## O-vacancy defect near the interface of an amorphous HfO₂ film on amorphous InGaZn₄O₇, 1.8 Å into the amorphous InGaZn4O7 from interface 1, total charge +2, reaction: H in the O vacancy + H on a nearby anion → the vacancy + H2
HISS + transition-state theory with a kT/h prefactor results
remark: one path at one site in one model; not checked against measurements
log10(k_reverse [s⁻¹]) at 125 °C, incl. ZPE: 10.3
log10(k_reverse [s⁻¹]) at 400 °C, incl. ZPE: 11.6

## bare tungsten(110), reaction HfCp(NMe2)3 → C11H22HfN3* + H* (by C-H scission; HfCp(NMe2)3 = (cyclopentadienyl)tris(dimethylamido)hafnium) at a full inhibitor layer of 3-hexyne (bound by hexyne → C6H9* + ½ H2; 3.4 per nm²), less one molecule per cell,, 1.48 nm² supercell, gas pressure 10 Pa
transition-state theory on optB88-vdW//r2SCAN+rVV10 results
remark: not checked against measurements; with estimated vibrations
activation energy of the reaction from the adsorbed state, from the local Arrhenius slope at 250 °C: 1.16 eV
log10 of the first-order rate constant for reaction of the adsorbed species, in s⁻¹, at 250 °C: 2.0
log10 kr (reverse reaction, kr in s⁻¹) at 250 °C: 8.5
log10 of the reactive uptake coefficient at 250 °C: -10.5

## gaseous AsCl2(NEtMe), name: dichloro(ethylmethylamino)arsine
ωB97M-V//ωB97X-D3(BJ) results
As(4p) character of the attached electron's orbital at the anion's equilibrium geometry: 70 %
Cl(3p) character of the attached electron's orbital at the anion's equilibrium geometry: 15 %
N(2p) character of the attached electron's orbital at the anion's equilibrium geometry: 10 %
root-mean-square (RMS) radius of the orbital occupied by the extra electron in the geometry-optimized anion: 1.9 Å

## gas-phase dissociative ionization e⁻ + SiMe2F → SiMeF⁺ + CH3 + 2 e⁻
CCSD(T)//ωB97X-D3(BJ) results
remark: not checked against measurements
thermodynamic energy threshold E_thr at 0 K: 11.16 eV

## thermal AB cycle for Ru ALD on Ru(0001) (A: Ru(C₆H₆)(tmm), B: H₂O), doses: 10 Pa for 2 s then 100 Pa for 10 s, with 5 s purges, tmm: trimethylenemethane
a mean-field microkinetic model on r2SCAN+rVV10//rev-vdW-DF2 (worse than guessing on published processes) results
remark: this model missed its lab check; the model has no sink for the precursor's carbon, so any that stays limits growth; self-limited growth
net Ru gain per ALD cycle at a substrate temperature of 400 °C: 3.6 atoms/nm²

## dissociation of adsorbed CH₃NC(CH₃)NCH₂ into adsorbed CH₃NC(CH₃)NCH and H on Ni(111)
harmonic transition-state theory on r2SCAN+rVV10//rev-vdW-DF2 results
remark: the same calculation in rev-vdW-DF2 missed its lab check on barriers
base-10 logarithm of the forward reaction rate constant in s⁻¹ at 200 °C: 8.2
base-10 logarithm of the forward reaction rate constant in s⁻¹ at 300 °C: 9.1
base-10 logarithm of the forward reaction rate constant in s⁻¹ at 400 °C: 9.8
log10 of the reverse rate constant in s⁻¹ at 300 °C, per site at unit coverages: 7.8
log₁₀ of the surface reaction probability per collision from the gas phase at 300 °C: 0.0

## a-In–Ga–Zn–O with cation ratio In:Ga:Zn = 3:1:1, Ga atom (bonded to 4 O at 1.81 to 1.91 Å), defect-free quenched configuration #2
r2SCAN with semicore states results
remark: such values missed their lab check; a learned potential made the glass
⁷¹Ga quadrupolar coupling constant C_Q: -15.8 MHz

## the gas-phase reaction Ru(allyl)2(CO)2 + NH3 → Ru(allyl)(NH2)(CO)2 + propene
CCSD(T)//PBE0-D3(BJ) results
remark: not checked against measurements
reaction enthalpy change, ΔH_rxn (298 K): 89.2 kJ mol⁻¹

## Ge–Ge bond scission by H₂F₃⁻ in water for the germanium model cluster GeH₂(GeH₃)–GeH₃, direct mechanism with no adduct intermediate, 3 additional explicit waters, etchant concentration 1 mol/L
r2SCAN-D4/SMD//B3LYP-D4 results
remark: this method missed its lab check; ωB97M-V's barriers for Ge and SiGe are far above those from measured etch rates
largest free energy barrier at 25 °C measured from the reactants or any preceding minimum: 141.4 kJ mol⁻¹
log₁₀(k_TST/s⁻¹) per bond (25 °C, [etchant] = 1 M): -12.0

## polar orthorhombic (Pca21) Hf0.5Zr0.5O2 with Lu on 6.25% of the cation sites and compensating vacancies on 1.56% of the O sites, stress-free, one quasi-random Hf15Zr15Lu2O63 cell, lowest unconstrained path found for polarization reversal in 32 formula units
r2SCAN results
remark: not checked against measurements
polarization switching barrier: 42.0 meV per formula unit

## single Rh adatom on bare C54-TiSi2(001)
RPBE results
remark: the same calculation in r2SCAN+rVV10 missed its lab check on metal adatoms; a lower site may have been missed; the adatom is metastable, as it's lower once it enters or rearranges the surface; the thin slab distorts; the surface is metastable, as it has a lower form
adatom binding energy relative to the free atom (negative = bound): -5.737 eV

## CN adsorbed on Si-terminated CoSi2(111) precovered with 16.1 Si per nm², 1.12 nm² cell
rev-vdW-DF2 results
q_ads (Bader): -0.83 e
adsorption-induced work function change: 0.64 eV
highest adsorbate normal-mode frequency (harmonic approximation): 2174 cm⁻¹

## HfAl (Cmcm), off-stoichiometric, +0.2 at.% Hf
r2SCAN + transition-state theory with r2SCAN vibrations results
remark: this method missed its lab check on diffusion in compounds; a lower path may exist
Ea of the formula-unit net-transport diffusivity (not tracer) at 300 °C, ∥ a: 3.39 eV
base-10 logarithm of the formula-unit diffusion coefficient for net, non-tracer transport parallel to a, in cm²/s, at 100 °C: -48.2
base-10 logarithm of the formula-unit diffusion coefficient for net, non-tracer transport parallel to a, in cm²/s, at 300 °C: -32.2
base-10 logarithm of the formula-unit diffusion coefficient for net, non-tracer transport parallel to a, in cm²/s, at 400 °C: -27.8
a-axis Arrhenius prefactor of the formula-unit diffusivity for net mass transport, non-tracer: 0.004 cm²/s
ΔV* for diffusion of whole formula units ∥ a (net transport, not tracer): 0.72 atomic volumes

## indium zinc oxide (amorphous, 2 In per 1 Zn), O atom (bonded to 3 In; 3.61 Å from the defect) at an O vacancy holding two H (charge +2; as one H on metal and a hydroxyl; the missing O was bonded to 4 In; nearest metals In at 2.1 Å, In at 2.2 Å, In at 2.7 Å, In at 3.1 Å and In at 3.5 Å)
LAK on r2SCAN geometries results
remark: such values missed their lab check; a learned potential made the glass
electric quadrupole coupling constant C_Q of the O-17 nucleus: 1.91 MHz

## the gas-phase dissociative ionization e⁻ + TiCp2Me2 → TiCp2Me⁺ + CH3 + 2 e⁻
B2GP-PLYP-D3(BJ)//ωB97X-D3(BJ) results
remark: not checked against measurements
thermodynamic energy threshold E_thr at 0 K: 7.92 eV

## amorphous InGaZnO₄, In atom (with a share of the trapped electrons; neighbours O at 2.20, 2.26, 2.30 and 2.33 Å; nearest metal Zn at 2.67 Å; 1.78 Å from the defect) at an O vacancy holding one H (charge -1; as H on metal; the missing O was bonded to 1 In, 1 Ga and 1 Zn; nearest metals In at 1.8 Å, Zn at 1.9 Å, Ga at 2.1 Å, In at 2.7 Å and In at 3.5 Å)
LAK ΔSCF on r2SCAN geometries results
remark: not checked against measurements; a learned potential made the glass; it may ionize in a larger cell; metals trap two of the electrons, and in HSE06 such forms are almost never as stable as charge +1; without the cell's charged background, about 0.2 eV higher per unit of positive charge
In 3d core-level binding energy shift relative to the In average in the defect-free film: -0.29 eV

## amorphous Al2SiO5, reaction Si-O + H2O → Si-OH + H-O of one molecule with one Si-O bond, at one 1.66 Å bond picked as typical, with the attacked Si bonded to 4 O, and the leaving O to 1 Si and 2 Al at angles of 106° and 116° to the bond
r2SCAN on r2SCAN+rVV10 geometries results
remark: barely checked against measurements; a learned potential made the glass; other bonds change too; probably about 0.2 eV too low, to judge by coupled cluster on molecules; the search is unsure in glasses with a metal; the highest of 2 saddles; the attacked bond doesn't fully break; a higher saddle may lie on the way
TS energy (relative to the isolated molecule and bare glass): 1.47 eV

## reaction CCHCHCHC* → CHCHCHC* + C* on Si-terminated hexagonal MoSi2(10-11)
harmonic transition-state theory on r2SCAN+rVV10//rev-vdW-DF2 results
remark: the same calculation in rev-vdW-DF2 missed its lab check on barriers; the saddle has no imaginary mode on a rigid slab; the surface itself rearranges; the barrier may be too low, as DFT didn't follow the whole path
base-10 logarithm of the forward reaction rate constant in s⁻¹ at 200 °C: -5.0
base-10 logarithm of the forward reaction rate constant in s⁻¹ at 300 °C: -2.0
base-10 logarithm of the forward reaction rate constant in s⁻¹ at 400 °C: 0.2
log10 of the reverse rate constant in s⁻¹ at 300 °C, per site at unit coverages: -1.6

## bare cobalt(0001), reaction CoCp2 → C10H9Co* + H* (by C-H scission; CoCp2 = bis(cyclopentadienyl)cobalt) at a full inhibitor layer of (dimethylamino)trimethylsilane (bound by SiMe3(NMe2) → SiC5H14N* + ½ H2; 2.0 per nm²), less one molecule per cell,, in-plane cell area 1.47 nm²
rev-vdW-DF2//r2SCAN+rVV10 results
remark: not checked against measurements; its electronic state is in doubt
apparent activation energy relative to the separated reactants: -0.85 eV
activation barrier relative to the adsorbed state: 0.30 eV
ΔETS = ETS(with inhibitor) − ETS(without inhibitor), best site on each surface: 0.20 eV
reaction energy before product desorption, relative to the separated reactants: -1.59 eV

## aqueous conversion of [MoO(O2)2(OH)]⁻ (roughly pentagonal pyramidal, singlet, ligand bound by 4 O) to [MoO(O2)2(OH)(H2O)]⁻ (pentagonal bipyramidal, singlet, ligand bound by 4 O), balanced by liquid water; ligand, in any protonation state: peroxide
LC-ωPBE-D3(BJ)/SMD//B3LYP-D4 with no outer waters results
remark: not checked against measurements
standard Gibbs energy change (ΔG°, 25 °C): 10.1 kJ mol⁻¹

## a free-standing (110) film of 12 cation layers cut from anatase (I41/amd) TiO2, with 1 H2O taken up on each face per 25 Å² cell
r2SCAN on r2SCAN+rVV10 geometries results
remark: not checked against measurements; these methods wrongly put other TiO2 phases below rutile
energy with respect to bulk rutile (P42/mnm) and gas-phase H₂O at 0 K: 56.0 meV per cation
parent-crystal energy referenced to the bulk P42/mnm rutile phase: -42.5 meV per cation

## 4H-SiC, As_Si–V_C complex, at the h site of Si and the k site of C, spin moment 1 μB in charge state 0 and 0 μB in charge state -1
HISS results
remark: such values missed their lab check
emission FWHM at 0 K for hole capture in charge state -1: 0.36 eV

## Si (Fd-3m), perfect dislocation of pure screw character, Burgers vector 1/2⟨110⟩, line along ⟨110⟩, core structure: glide set, reconstructed with a double period, dipole array with cores 19 Å apart
dielectric-dependent r2SCAN hybrid on r2SCAN geometries results
remark: the same calculation in r2SCAN missed its lab check; the lowest core is split in two, so its energy depends on the cell
excess core energy per unit length over the most stable r2SCAN core structure: 0.080 eV/Å

## a-In–Ga–Zn–O with cation ratio In:Ga:Zn = 2:1:2, 28 In atoms, defect-free quenched configuration #4
r2SCAN with semicore states results
remark: such values missed their lab check, which had only other elements; a learned potential made the glass
absolute indium-115 quadrupolar coupling C_Q averaged over all indium atoms: 209 MHz
mean absolute ¹¹⁵In quadrupolar coupling constant C_Q over the 14 sites coordinated by 5 O atoms: 222 MHz
mean absolute ¹¹⁵In quadrupolar coupling constant C_Q over the 13 sites coordinated by 6 O atoms: 196 MHz

## wurtzite GaN with Hf on 6.25% of the cation sites and compensating vacancies on 2.08% of the cation sites, stress-free, one quasi-random Ga44Hf3N48 cell
r2SCAN+rVV10 results
remark: this method missed its lab check
ion-clamped dielectric constant perpendicular to c: 5.50
high-frequency dielectric constant parallel to the c axis: 5.67

## tetragonal (P42/nmc) Hf0.5Zr0.5O2, clamped to the polar phase's (101) plane at -1% biaxial strain, in its own lowest orientation, one quasi-random Hf16Zr16O64 cell
r2SCAN+rVV10 results
average Bader charge per Hf atom: 2.74 e
average Bader charge per Zr atom: 2.70 e
average Bader charge per O atom: -1.36 e

## beta-Si₃N₄, C_N, N site surrounded by 3 Si atoms averaging 1.73 Å away, m_tot(q = +1) = 0 μB, m_tot(q = 0) = 1 μB
HISS results
remark: such values missed their lab check
lattice relaxation energy in charge state +1, starting from the relaxed structure of charge state 0: 1.35 eV
lattice relaxation energy in charge state 0, starting from the relaxed structure of charge state +1: 3.96 eV

## tetragonal (P42/nmc) ZrO2 with Y on 12.5% of the cation sites and compensating vacancies on 3.12% of the O sites, with the dopants filling adjacent cation planes in turn, normal to the polar phase's b axis, stress-free, Zr28Y4O62 cell
r2SCAN+rVV10 results
remark: this method missed its lab check; the tetragonal cell is distorted, and is tetragonal only on average
mean static k value at fixed strain: 32.9
ε_min^S (static, smallest principal value): 26.1
intermediate principal clamped static permittivity ε^S: 33.2
maximum principal value of the clamped static dielectric tensor (constant strain): 39.5

## isolated neutral B–B atom pair, energies in the center-of-mass system, collision at zero impact parameter, lowest state found
scalar-relativistic CCSD(T) results
remark: not checked against measurements
minimum internuclear distance at a collision energy of 1 eV: 1.171 Å
minimum internuclear distance at a collision energy of 3 eV: 1.108 Å
minimum internuclear distance at a collision energy of 10 eV: 0.968 Å
minimum internuclear distance at a collision energy of 30 eV: 0.735 Å
minimum internuclear distance at a collision energy of 100 eV: 0.4679 Å
minimum internuclear distance at a collision energy of 300 eV: 0.2993 Å

## gas-phase dissociation AlMe(OH2)⁻ (in loosely held pieces) → Al(OH2) + CH3⁻
ωB97M-V//ωB97X-D3(BJ) results
remark: not checked against measurements; a structure keeps a stray imaginary mode; more diffuse functions might bind the anion more; the ion is at best metastable; a dipole-bound anion wouldn't show in this basis
D(0 K): 2.91 eV

## interstitially incorporated Cu in amorphous SiO₂, lowest-energy site per supercell, averaged over supercells
r2SCAN+rVV10 on r2SCAN geometries results
remark: not checked against measurements; a learned potential made the glass
(2+/+) thermodynamic transition level above the valence band edge: 0.29 eV
(+/-) thermodynamic transition level above the valence band edge: 4.29 eV

## the gas-phase dissociative electron attachment e⁻ + ZnCl(acac) → Zn(acac)⁻ + Cl, acac: acetylacetonato
r2SCAN-D4//ωB97X-D3(BJ) results
remark: not checked against measurements
thermodynamic energy threshold E_thr at 0 K: 3.31 eV